formula & space group & case & method & remark & result \\
\hline
(001)-oriented AgAlP2S6 surface & C2 & top layer 3 S, then P, from the bulk band edges & r²SCAN+rVV10 & - & E_vac − E_VBM 5.95 eV \\
Ag2CdSnSeS3 & Cm & H at an interstitial site & DFT-HSE06 & - & donor level (0/+) above E_v 1.11 eV; donor level (0/+) below E_c 0.02 eV \\
SiC & - & P migration by the interstitial mechanism, 3C, charge +3 & DFT-r2SCAN & In r2SCAN a form with the displaced host atom further from the guest, or the host further rearranged, lies up to 0.5 eV below the lowest compact form; this method missed its lab check & migration barrier in all three dimensions 1.73 eV \\
HfNbC2 & R-3m & (0001) surface, ending in half a plane of Nb over C & DFT-r2SCAN & - & vacuum work function 3.04 eV \\
(100)-oriented L12 Pd3Sn surface & - & top layer 2 Pd, then PdSn & DFT-r2SCAN & - & vacuum work function 4.89 eV \\
(111)-oriented BaBi2O6 surface & Fddd & top layer O, then O, Ba and O & DFT-r2SCAN & - & vacuum work function 5.00 eV \\
(100)-oriented NbSiAs surface & P4/nmm & top layer a half layer of NbSiAs, then NbSiAs & DFT-r2SCAN & - & isotropic part of the surface stress tensor (positive for tension) 1.4 N/m \\
cuprite Cu2O & - & Ge_i migration, neutral charge state & DFT-r2SCAN & The lowest form's or the saddle's largest moves, in the smaller cell and then in HSE06, add up to over 0.8 Å, so HSE06's value is less sure & energy barrier for three-dimensional migration 0.82 eV \\
(001)-oriented Sr3Ga4O9 surface & P-1 & top layer GaO, then O, from the bulk band edges & DFT-HSE06 & - & E_vac − E_VBM 7.00 eV \\
BaSi(PO4)2 & C2/m & substitutional Al impurity at the Si site, in the growth that favours it most & r²SCAN with HSE06 band edges & further charges may be stable & defect formation energy with E_F halfway between the VBM and CBM -1.05 eV \\
CuAlTeSe & Cc & (11-1) surface, ending in Cu over Se, from the bulk band edges & DFT-HSE06 & - & E_vac − E_VBM 5.60 eV \\
(100)-oriented Ge3O4 surface & P42/mbc & top layer Ge (out of GeO2), then 2 O (out of GeO2) and Ge, from the bulk band edges & DFT-r2SCAN & - & electron affinity (EA) 2.43 eV \\
(100)-oriented BaMnSbF surface & P4/nmm & top layer BaMnSbF, then BaMnSbF, from the bulk band edges & DFT-HSE06 & - & E_vac − E_VBM 3.83 eV \\
Pb0.242Hg0.758Te & F-43m & random substitutional alloy & r²SCAN+rVV10 & The cell didn't keep the structure that is given, since its atoms moved up to 2.1 Å from their sites, the atoms of one kind of site moved 0.51 Å together and it was strained by 8%, so its values are those of a distorted form; The semilocal gap was 0.20 eV narrower at other k-points than at the end members' valleys, so the gap is too wide by about that & enthalpy of formation -0.17 eV per atom \\
HgCd3Cl8 & R-3m & substitutional O impurity at the Cl site, site 18h at 0.16 0.84 0.58 & r²SCAN+rVV10 with HSE06 band edges & - & emission FWHM at room temperature for electron capture in charge state 0 0.56 eV \\
As4Se3 & R-3m & - & r²SCAN+rVV10 & - & cell volume per atom 22.9 A^3/atom \\
(100)-oriented CsDyMo2O8 surface & P2/c & top layer a half layer of Cs, then O & DFT-r2SCAN & 4f levels left out & isotropic part of the surface stress tensor (positive for tension) -0.2 N/m \\
CdZn3O4 & Pmn21 & substitutional F impurity at the O site, site 2a at 0 0.8 0.13, in the growth that favours it most & r²SCAN with HSE06 band edges & further charges may be stable & defect formation energy with E_F halfway between the VBM and CBM -0.57 eV \\
SrRu3O9 & P21/m & (021) surface, ending in half a plane of O over O, O, Ru2O, 3 O, O, SrO, 2 Ru, SrO, O, 3 O, Ru2O, O, O, 2 O and O & DFT-r2SCAN & - & surface formation energy 0.71 J/m2 \\
β-Ga2O3 & - & substitutional N impurity at the O site complexed with a substitutional Zn impurity at the Ga site & DFT-r2SCAN & the host may rearrange around N_O–Zn_Ga(+4) & complex binding energy (positive = bound) for N_O•••• + Zn_Ga× ⇌ (N_O–Zn_Ga)•••• 1.24 eV \\
Na3SbO3 & I-43m & Na on Sb's site & DFT-HSE06 & - & acceptor level (-/0) above E_v 1.55 eV; acceptor level (-/0) below E_c 2.53 eV; double acceptor level (2-/-) above E_v 2.00 eV; double acceptor level (2-/-) below E_c 2.09 eV \\
theta-Al2O3 & - & substitutional Ga impurity at the Al site complexed with a vacancy on the O sublattice & DFT-HSE06 & - & acceptor level (-/0) above E_v 6.32 eV; acceptor level (-/0) below E_c 0.25 eV; double acceptor level (2-/-) above E_v 6.40 eV; double acceptor level (2-/-) below E_c 0.17 eV \\
(010)-oriented TiTaO4 surface & Cmmm & top layer O, then TiTaO2 & DFT-r2SCAN & - & surface formation energy 0.61 J/m2 \\
(101)-oriented BaLaCuSe3 surface & Pnma & top layer Cu, then a half layer of Se and Se, from the bulk band edges & DFT-HSE06 & - & E_vac − E_VBM 5.88 eV \\